Simulation summary

crystal  space group  system  method  result
LaZrIn2  P4/mmm  -  DFT-r2SCAN  EFG Vzz (La) -11.6 ×10²¹ V/m²; La quadrupolar asymmetry parameter ηQ 0.00; magnitude of CQ(La) 57.9 MHz; frequency of the uppermost La NQR line 12.4 MHz; EFG Vzz (Zr) 4.72 ×10²¹ V/m²; Zr quadrupolar asymmetry parameter ηQ 0.00
Ba2SnBi2  Immm  -  r2SCAN+rVV10  second-order elastic constant C11 56.3 GPa; second-order elastic constant C12 34.6 GPa; second-order elastic constant C13 20.2 GPa; second-order elastic constant C22 54.0 GPa; second-order elastic constant C23 16.9 GPa; second-order elastic constant C33 73.6 GPa
Li2TcO4  I-42d  -  DFT-r2SCAN  total magnetic moment per atom 0.14 μ_B/atom
LiYNiGe  F-43m  -  DFT-r2SCAN  splitting of the top two valence bands 0.29 eV
Sr2Ga2F10·H2O  Cmce  -  DFT-r2SCAN  EFG Vzz (O) -13.7 ×10²¹ V/m²; O quadrupolar asymmetry parameter ηQ 0.50; magnitude of CQ(O) 8.46 MHz; frequency of the uppermost O NQR line 2.43 MHz; EFG Vzz (H) 3.15 ×10²¹ V/m²; H quadrupolar asymmetry parameter ηQ 0.14
Ni15Zn4Sn  P4/mmm  119Sn Mössbauer spectrum  DFT-r2SCAN  δIS (Sn, rel. to CaSnO3 or SnO2) 1.39 mm/s; quadrupole splitting ΔEQ of Sn -0.10 mm/s; EFG Vzz (Sn) 1.17 ×10²¹ V/m²; Sn quadrupolar asymmetry parameter ηQ 0.00
Rh3Sn2Ge  Cmcm  -  DFT-r2SCAN  average volume per atom 17.7 Å³/atom
PaFeH6  R-3m  -  DFT-r2SCAN  average Bader volume of Pa 18.3 Å3; average Bader volume of Fe 10.2 Å3; average Bader volume of H 5.0 Å3
NaAuCl6  C2/m  -  r2SCAN+rVV10  average volume per atom 28.7 Å³/atom
GdCdTiSbO7  Imma  -  DFT-HSE06  computed band gap 4.48 eV
TiCuSiAs  P4/nmm  -  DFT-r2SCAN  average Bader volume of Ti 10.1 Å3; average Bader volume of Cu 11.8 Å3; average Bader volume of Si 16.7 Å3; average Bader volume of As 19.7 Å3
KBaHg6  P-6m2  -  DFT-r2SCAN  Ba 5d projected DOS at the Fermi level (states/eV per Ba atom) 1.01; Hg 5d projected DOS at the Fermi level (states/eV per Hg atom) 0.006